First-principles data

Calculations on RbGeBrI2 (space group Cm) with MACE-MPA-0 (machine-learned potential) yield a lowest ω_opt(Γ) (< 0 if imaginary) of 18.07 cm-1.
Calculations on PdCoSi4 (space group P4/mmm) (+2.25% (001) biaxial strain, out-of-plane dimension fixed) with PET-OMAD-S (machine-learned potential) yield a lowest ω_opt(Γ) (< 0 if imaginary) of 134.1 cm-1.